With r2SCAN with HSE06 band edges, we obtain for a B atom occupying a Si lattice site (B(Si)) in α-Si3N4 (P31c) (at the 6c position, 4 × N at ⟨d⟩ = 1.73 Å, under the growth limit most favourable to the dopant (Δμ_B = -1.72 eV, Δμ_Si = -1.6 eV, zero = pure element)) (remark: not checked against measurements) a defect formation energy at the valence band maximum (q = -1) of 4.30 eV and a formation energy with the Fermi level at midgap of 1.24 eV.
With HSE06 hybrid DFT, we obtain for an Au atom occupying a Hf lattice site (Au(Hf)) in o-HfO2 (Pca2_1) (μi = μi(pure element) for every species) (remark: a hybrid suits this metal reservoir poorly; not checked against measurements) a defect formation energy at the valence band maximum (q = -3) of 21.27 eV.
With r2SCAN with HSE06 band edges, we obtain for Nb on Al's site in wurtzite AlN (P63mc) (in the growth that favours it most, with chemical potentials relative to the elements of -0.49 eV for Nb and -1.09 eV for Al) (remark: an unsure finite-size correction; not checked against measurements) a defect formation energy at the valence band maximum (q = -3) of 20.62 eV.
Calculations on As at an interstitial site (As(i)) in tetragonal PbTiO3 (μi = μi(pure element) for every species) with HSE06 hybrid DFT (remark: a lower state may be missing; an unsure finite-size correction; not checked against measurements) yield a defect formation energy at the valence band maximum (q = +5) of -3.38 eV.
With r2SCAN with HSE06 band edges, we obtain for a Cl atom occupying an O lattice site (Cl(O)) in rhombohedral BaTiO3 (at the chemical-potential limit giving the lowest formation energy, Δμ(Cl) = -3.57 eV, Δμ(O) = -4.86 eV (elemental references)) (remark: not checked against measurements) a defect formation energy at the valence band maximum (q = +1) of -1.25 eV and a formation energy with the Fermi level at midgap of 0.73 eV.
With r2SCAN+rVV10 with HSE06 band edges + a hydrogenic model with r2SCAN's band mass, we obtain for a H atom occupying a Se lattice site (H(Se)) in wurtzite CdSe (P6_3mc) (at the chemical-potential limit giving the lowest formation energy, Δμ(H) = -0.71 eV, Δμ(Se) = -1.45 eV (elemental references)) (remark: not checked against measurements) a defect formation energy at the valence band maximum (q = 0) of 2.44 eV.
With r2SCAN with HSE06 band edges + a hydrogenic model with r2SCAN's band mass, we obtain for Li at an interstitial site (Li(i)) in Ge-I (at the chemical-potential limit giving the lowest formation energy, Δμ(Li) = -0.6 eV (elemental reference)) (remark: an unsure finite-size correction; a lower state may be missing; not checked against measurements) a defect formation energy at the valence band maximum (q = 0) of 1.01 eV.
Calculations on F on S's site in 2H-MoS2 (P63/mmc) (in the growth that favours it most, with chemical potentials relative to the elements of -3.49 eV for F and -1.49 eV for S) with r2SCAN+rVV10 with HSE06 band edges (remark: not checked against measurements) yield a defect formation energy at the valence band maximum (q = +1) of 0.69 eV, a defect formation energy at the valence band maximum (q = 0) of 1.43 eV, a defect formation energy at the valence band maximum (q = -1) of 2.81 eV and a formation energy with the Fermi level at midgap of 1.43 eV.
With HSE06 hybrid DFT, we obtain for a Ni atom occupying a Zr lattice site (Ni(Zr)) in t-ZrO2 (μi = μi(pure element) for every species) (remark: an unsure finite-size correction; a hybrid suits this metal reservoir poorly; not checked against measurements) a defect formation energy at the valence band maximum (q = +6) of 2.08 eV.
With r2SCAN+rVV10 with HSE06 band edges + a hydrogenic model with r2SCAN's band mass, we obtain for an O atom occupying an As lattice site (O(As)) in zincblende InAs (F-43m) (at the chemical-potential limit giving the lowest formation energy, Δμ(O) = -3.19 eV, Δμ(As) = -0.72 eV (elemental references)) (remark: not checked against measurements) a defect formation energy at the valence band maximum (q = 0) of 1.76 eV.
With r2SCAN with HSE06 band edges + a hydrogenic model with r2SCAN's band mass, we obtain for a P atom occupying a C lattice site (P(C)) in 3C-SiC (at the chemical-potential limit giving the lowest formation energy, Δμ(P) = -0.11 eV, Δμ(C) = -0.34 eV (elemental references)) (remark: not converged with the cell's size; not checked against measurements) a defect formation energy at the valence band maximum (q = 0) of 2.09 eV.
Calculations on a W atom occupying an In lattice site (W(In)) in zincblende InP (at the chemical-potential limit giving the lowest formation energy, Δμ(W) = -0.48 eV, Δμ(In) = -0.32 eV (elemental references)) with r2SCAN+rVV10 with HSE06 band edges (remark: the defect may not keep this charge in a larger cell; not checked against measurements) yield a defect formation energy at the valence band maximum (q = +3) of 1.94 eV.
With r2SCAN+rVV10 with HSE06 band edges, we obtain for O on Te's site in ZnTe (F-43m) (in the growth that favours it most, with chemical potentials relative to the elements of -2.27 eV for O and 0 eV for Te) (remark: an unsure finite-size correction; not checked against measurements) a defect formation energy at the valence band maximum (q = -3) of 8.22 eV and a defect formation energy at the valence band maximum (q = -4) of 10.89 eV.
Calculations on a Sn atom occupying a P lattice site (Sn(P)) in zincblende AlP (at the chemical-potential limit giving the lowest formation energy, Δμ(Sn) = 0 eV, Δμ(P) = -1.49 eV (elemental references)) with r2SCAN with HSE06 band edges (remark: not checked against measurements) yield a defect formation energy at the valence band maximum (q = +2) of 1.15 eV, a defect formation energy at the valence band maximum (q = +1) of 1.28 eV, a defect formation energy at the valence band maximum (q = 0) of 2.06 eV, a defect formation energy at the valence band maximum (q = -1) of 3.38 eV and a formation energy with the Fermi level at midgap of 2.06 eV.
With r2SCAN with HSE06 band edges + a polaron self-interaction correction, we obtain for Li on Mg's site in MgO (Fm-3m) (in the growth that favours it most, with chemical potentials relative to the elements of -2.42 eV for Li and -4.85 eV for Mg) (remark: not checked against measurements) a defect formation energy at the valence band maximum (q = 0) of 1.24 eV.
Calculations on interstitial Ru in InAl7N8 (Cm) (an ordered alloy, with chemical potentials relative to the elements of -0.97 eV for Ru) with r2SCAN with HSE06 band edges (remark: a lower state may be missing; an unsure finite-size correction; not converged with the cell's size; not checked against measurements) yield a defect formation energy at the valence band maximum (q = +4) of 2.06 eV, a defect formation energy at the valence band maximum (q = +3) of 1.69 eV, a defect formation energy at the valence band maximum (q = +2) of 2.36 eV and a formation energy with the Fermi level at midgap of 6.89 eV.
With r2SCAN with HSE06 band edges + a polaron self-interaction correction, we obtain for a Ga atom occupying a Si lattice site (Ga(Si)) in zircon-type HfSiO4 (at the chemical-potential limit giving the lowest formation energy, Δμ(Ga) = -3.57 eV, Δμ(Si) = -7.1 eV (elemental references)) (remark: not checked against measurements) a defect formation energy at the valence band maximum (q = 0) of 2.56 eV.
With r2SCAN with HSE06 band edges, we obtain for Bi on Hf's site in HfZrO4 (P-1) (an ordered alloy, in the growth that favours it most, with chemical potentials relative to the elements of -1.56 eV for Bi and -9.21 eV for Hf) (remark: not checked against measurements) a defect formation energy at the valence band maximum (q = +1) of -0.41 eV, a defect formation energy at the valence band maximum (q = 0) of 1.55 eV, a defect formation energy at the valence band maximum (q = -1) of 3.47 eV and a formation energy with the Fermi level at midgap of 0.78 eV.
With r2SCAN with HSE06 band edges, we obtain for a P atom occupying a Ga lattice site (P(Ga)) in alpha-Ga2O3 (at the chemical-potential limit giving the lowest formation energy, Δμ(P) = -0.71 eV, Δμ(Ga) = -0.34 eV (elemental references)) (remark: not checked against measurements) a defect formation energy at the valence band maximum (q = +2) of -4.32 eV, a defect formation energy at the valence band maximum (q = 0) of 4.28 eV and a formation energy with the Fermi level at midgap of 0.32 eV.
Calculations on a Cl atom occupying a Se lattice site (Cl(Se)) in 2H-WSe2 (P6_3/mmc) (at the chemical-potential limit giving the lowest formation energy, Δμ(Cl) = -1.42 eV, Δμ(Se) = -0.92 eV (elemental references)) with r2SCAN+rVV10 with HSE06 band edges (remark: not checked against measurements) yield a defect formation energy at the valence band maximum (q = +1) of 0.44 eV, a defect formation energy at the valence band maximum (q = -1) of 3.24 eV and a formation energy with the Fermi level at midgap of 1.19 eV.
With HSE06 hybrid DFT, we obtain for P at an interstitial site (P(i)) in wurtzite ZnO (μi = μi(pure element) for every species) (remark: a lower state may be missing; not checked against measurements) a defect formation energy at the valence band maximum (q = +1) of 1.74 eV.
Calculations on a Sc atom occupying a Si lattice site (Sc(Si)) in low quartz (SiO2) (at the chemical-potential limit giving the lowest formation energy, Δμ(Sc) = -8.22 eV, Δμ(Si) = -6.86 eV (elemental references)) with r2SCAN with HSE06 band edges (remark: not converged with the cell's size; an unsure finite-size correction; not checked against measurements) yield a defect formation energy at the valence band maximum (q = +3) of 2.71 eV.
With r2SCAN with HSE06 band edges + a polaron self-interaction correction, we obtain for a Ti atom occupying a Ga lattice site (Ti(Ga)) in hexagonal GaN (at the chemical-potential limit giving the lowest formation energy, Δμ(Ti) = -2.6 eV, Δμ(Ga) = 0 eV (elemental references)) (remark: not checked against measurements) a defect formation energy at the valence band maximum (q = 0) of 1.74 eV.
Calculations on a Ru atom occupying a Si lattice site (Ru(Si)) in sinoite (Si2ON2) (μi = μi(pure element) for every species) with HSE06 hybrid DFT (remark: a hybrid suits this metal reservoir poorly; not checked against measurements) yield a defect formation energy at the valence band maximum (q = -3) of 20.52 eV and a defect formation energy at the valence band maximum (q = -4) of 26.79 eV.